Computed values

r2SCAN+D3(BJ) gives Sc substituting for Hf in HfSn3S7Te (space group P3m1) (1 in 4) a mean density of states in a window of roughly ±0.4 eV centred on EF of 0.174 states/eV per atom. HISS gives MgVRu2 (110) (space group P4/mmm, No. 123) (4.2 Å film) a theoretical band gap Eg of 0.0 eV.